compound & symmetry & system & theory & remark & result & measured \\
\hline
MnHfO3 & R3c & - & DFT-LDA & not the ground state & maximum local spin moment 3.952 Bohr magnetons & - \\
Li4Cr3ZnO8 & R-3m & - & r²SCAN & - & maximum local spin moment 2.680 Bohr magnetons & - \\
ZnNi3O4 & R-3m & (0001) in-plane biaxial strain of +2% & PBE0 & - & maximum local spin moment 1.659 Bohr magnetons & - \\
CrNbO4 & I-4m2 & +1% biaxial strain in the (001) plane & r²SCAN & - & maximum local spin moment 2.856 Bohr magnetons; strain energy per atom 2.850 meV per atom; mean in-plane stress (negative in compression) 4.042 GPa & - \\
MgMn2V2O8 & Amm2 & - & PBE+U & - & maximum local spin moment 4.590 Bohr magnetons & - \\
Na4HgVO5 & Cmcm & - & PBE+U & - & maximum local spin moment 0.970 Bohr magnetons & - \\
CaMnN2 & P6_3/mmc & (11-20) in-plane biaxial strain of +0.5% & GGA-PBE & - & maximum local spin moment 2.850 Bohr magnetons; strain energy per atom 0.534 meV per atom; mean in-plane stress (negative in compression) 1.830 GPa & - \\
CrFe2V2Si3 & Ibam & - & GGA-PBE & - & maximum local spin moment 1.630 Bohr magnetons & - \\
BaCaMn2O6 & P-6m2 & with the lattice vectors of BaSrMn2O6 & DFT-LDA & - & maximum local spin moment 2.565 Bohr magnetons & - \\
Ni5In2As & Pbam & - & GGA-PBE & - & maximum local spin moment 0.000 Bohr magnetons & - \\
CdNi2Cl6 & - & ultrathin sheet & PBEsol+U & - & maximum local spin moment 1.695 Bohr magnetons & - \\
MnS & R-3m & on the lattice of MnSe & r²SCAN & - & maximum local spin moment 4.465 Bohr magnetons & unstrained MnS (α, Fm-3m): ordered moment = 5 μB (for Mn, low temperature, neutron diffraction) \\